formula; symmetry; case; functional; result
B20 NiSi; P213; (001) surface, 4.5 Å film; r2SCAN; surface energy 1.0 J/m2
B2 AlCo; -; -; PET-MAD-S 1.6 (machine-learned potential); volume 11 Å³/atom